Calculated properties

Compound, Symmetry, Case, Functional, Remark, "Binding energy E_b between the vacancy and the S interstitial (zero-point vibrations omitted, positive if binding is favourable) [eV]", Interstitial S–vacancy binding energy including zero-point energy (positive = attractive) [eV]
TiN, Fm-3m, "S trapped at a vacancy of N, S next to 6 Ti", r²SCAN, "not checked against measurements; the small cell strains the interstitial, raising its energy", 7.04, 7.04